DFT results

formula & space group & theory & result \\
\hline
Zn$_2$Te$_2$O$_7$ & P1, #1 & r2SCAN & elastic stiffness constant C$_{44}$ 41.7 GPa; elastic stiffness constant C$_{55}$ 37.6 GPa; elastic stiffness constant C$_{66}$ 34.4 GPa; elastic stiffness constant C$_{14}$ 4.1 GPa; elastic stiffness constant C$_{15}$ -11.9 GPa; elastic stiffness constant C$_{16}$ -8.7 GPa \\
U$_2$CrN$_3$ & Immm, #71 & r2SCAN & magnetic moment per atom 0.00 μ_B/atom \\